DFT (r2SCAN) predicts that Mo1 V3 (space group Fm-3m, no. 225) has a magnetization M of 0.00 μB/atom.
r2SCAN+U predicts that Ca2MnAlO6 (space group P21/c) has a single-crystal elastic constant C46 of 2.1 GPa.
DFT (r2SCAN) gives ScCu4P2 (space group R-3m) an unscreened plasma energy of the conduction electrons of 4.07 eV, a lowest unscreened intraband plasma energy over electric-field directions of 3.79 eV, a lowest volume plasmon energy E_p of 0.91 eV, an interband transition threshold of 0.97 eV, a spectral width of the transmission window above the plasmon of 0.06 eV and an absorptance averaged over the solar spectrum in the opaque limit of 49 %.
r2SCAN+U gives Ba2 Bi1 O6 Pu1 (space group C2/m, no. 12) an energy above hull (E_hull) of 0.0 meV/atom and a crystal density of 8.07 g/cm³.